Simulation summary

CaGa₆Ni (space group P4/mmm) was studied in r²SCAN, where its closest Ga–Ga contact distance equals 2.41 Å, its d_NN(Ni–Ga) equals 2.47 Å and its d_NN(Ca–Ga) equals 3.19 Å. AgAuCaGa₂ (space group Imm2) was studied in r²SCAN, where its d_NN(Au–Ga) equals 2.49 Å, its d_NN(Ag–Ga) equals 2.54 Å, its closest Ga–Ga contact distance equals 2.62 Å and its d_NN(Ca–Au) equals 3.23 Å. LiPb₂Se₄Y (space group P2/m) was studied in r2SCAN+rVV10, where its d_NN(Li–Se) equals 2.83 Å, its d_NN(Y–Se) equals 2.84 Å and its d_NN(Pb–Se) equals 3.05 Å. B₆Co₁₂Pr (space group R3̄m) was studied in r²SCAN, where its d_NN(Co–B) equals 2.02 Å and its d_NN(Pr–B) equals 3.04 Å.